First-principles data

Formula, Space group, System, Method, Remark, Result, lab value
Al2 Co3 Nb1, P4/mmm, under 20 GPa pressure, DFT (LDA), -, volume 11 Å³ per atom, -
Cd2GeSiN4, I-4, on the lattice of Zn2GeSiN4, DFT (LDA), -, calculated band gap 2.4 eV, -
Al5 As3 Sb2, Imm2, +2% biaxial strain parallel to (001), hybrid DFT (HSE06), -, calculated smallest direct gap 1.432 eV, -
Ba1 Nb2 O8 Ti1, P-3m1, +1.5% uniaxial deformation along [11-20], DFT-PBEsol, without LO-TO splitting, highest zone-center phonon frequency 940 cm⁻¹, -
S2 Se4 Sn2 Ti1, P-3m1, -, MS0, doubtful: it includes the strain energy of another functional's geometry, formation energy -0.6 eV per atom, -
Cd1 Se2 Zn1, R3m, -1% biaxial strain parallel to (0001), vdW-DF2, -, "energy relative to the unstrained cell 1.533 meV/atom; mean in-plane stress, positive in tension -0.884 GPa", -
ZnSiN2, P3m1, -0.75% uniaxial strain along [11-20], LAK, -, calculated smallest direct gap 1.470 eV, -
Ag2 Cu4 Pt1, I4/mmm, -, vdW-DF-cx, -, formation energy 0.2 eV per atom, -
Al3 As3 Ga1 Sb1, R3m, -2.4% uniaxial deformation along [1-100], DFT-PBEsol, without LO-TO splitting, highest zone-center phonon frequency 364 cm⁻¹, -
Cd5Se4Te, R3m, -, DFT (r2SCAN), -, lowest optical phonon at the zone centre (negative if imaginary) 22.08 cm⁻¹, -
Cu2 Ga1 Sr1, C2/m, -, hybrid DFT (HSE06), without LO-TO splitting, highest zone-center phonon frequency 211 cm⁻¹, -
Hf2SnN, P63/mmc, on the lattice of Ti2SnN, r2SCAN+SOC, -, density of states within about 0.2 eV of the Fermi level 0.333 states/eV per atom, -
Ga4AlSbAs4, R3m, -, hybrid DFT (HSE06), -, mean electron effective mass 0.07 electron masses, -
RuRh2Zn, P4/mmm, -, MACE-MPA-0 (machine-learned potential), -, shear modulus (Hill average) 105.0 GPa; Young's modulus (Hill average) 271.6 GPa; elastic constant C11 406.5 GPa; elastic constant C12 101.5 GPa; elastic constant C13 171.5 GPa; elastic constant C33 277.8 GPa, -
Bi2 Cl2 S1 Te1, P3m1, -, DFT (LDA), -, hole mass (harmonic mean over directions) 1.001 m_e; shear modulus (Hill average) 14.00 GPa; Young's modulus (Hill average) 35.90 GPa; elastic constant C11 61.20 GPa; elastic constant C12 24.06 GPa, -
Cs1 F5 K2 Rb2, C2/m, -1% uniaxial deformation along [001], DFT (r2SCAN), -, lowest optical phonon at the zone centre (negative if imaginary) 48.98 cm⁻¹; mean electronic relative permittivity 2.069; long-wavelength refractive index (mean over directions) 1.438, -
F2 I1 Nb1 O4, P1, -, SevenNet-0+D3(BJ) (machine-learned potential), doubtful: the cell and its end members may not have kept one structure, energy of mixing from IO2F and NbO2F in the Cc structure 1.471 meV/atom, -
H6 K2 Sn1, Fm-3m, -, MACE-MPA-0 (machine-learned potential), -, shear modulus (Hill average) 4.77 GPa; Young's modulus (Hill average) 12.73 GPa; elastic constant C11 21.23 GPa; elastic constant C12 8.65 GPa; elastic constant C44 3.96 GPa; Poisson's ratio (Hill average) 0.335, -
Ag1 Al2 Cu1 S4, I-4, -, DFT-PBEsol, -, hole mass (harmonic mean over directions) 0.746 m_e; shear modulus (Hill average) 28.01 GPa; Young's modulus (Hill average) 75.51 GPa; elastic constant C11 106.3 GPa; elastic constant C12 69.90 GPa, -
Zr2SSe2Te, Pm, +1.6% uniaxial strain along [001], HSE06+D3(BJ), doubtful: the gap is so narrow that the bands may be crossed or inverted, calculated smallest direct gap 0.427 eV, -
Pb2GaNbO6, P4/mmm, -, DFT (r2SCAN), -, hole mass (harmonic mean over directions) 0.508 m_e, -
Hf1 Mg1 O6 Y2, R3, -, DFT (r2SCAN), -, volume 13 Å³ per atom, -
Ac2 S2 Te1, P-3m1, -, DD-RSH-CAM, -, calculated band gap 3.4 eV, -
Co5 Mn1 Ni2, I4/mmm, -, DFT (r2SCAN), -, volume 11 Å³ per atom, -
rock-salt ScN, Fm-3m, -1.5% biaxial strain in the (110) plane, DFT (r2SCAN), -, calculated band gap 0.2 eV, unstrained ScN (Fm-3m): band gap = 0.9 eV
At1 O2 Sb1, Cmcm, -, HSE06+D3(BJ), -, volume 19 Å³ per atom, -
Cd1 Hg2 Mg1 S1 Se3, Pm, -, DFT-PBEsol, -, transverse speed of sound in a polycrystal 1.529 km/s; elastic Debye temperature 171.1 K, -
phenacite-type Ge3N4, -, -2% biaxial strain parallel to (10-10), DFT (LDA), -, calculated band gap 2.4 eV, -
Ge4 Pd1 Pt3 Ti4, P-43m, -, BEEF-vdW, -, volume 18 Å³ per atom, -
Cu1 K2 Rb1 Se2, I4/mmm, -, hybrid DFT (HSE06), -, calculated band gap 2.6 eV, -
P2Te2SeS, P-1, -, DFT-PBEsol, -, formation energy 0.0 eV per atom, -
YZrSnC, P-6m2, on the lattice of ScZrSnC, DFT (r2SCAN), -, resistivity from phonons at 300 K (in the basal plane) 13.29 μΩ cm; resistivity from phonons at 300 K (along c) 127.6 μΩ cm; electron-phonon coupling constant λ 0.253; electrons' mean free path at 300 K 11.34 nm, -